{"compound": "[RuBr(H2O)5]²⁺(aq)", "system": "oct., spin mult. 2", "method": "B3LYP-D4/C-PCM with no outer waters", "Ru–Br bond length [Å]": 2.456, "r_min(Ru–O_water) [Å]": 2.044, "largest Ru–Ow bond distance [Å]": 2.096}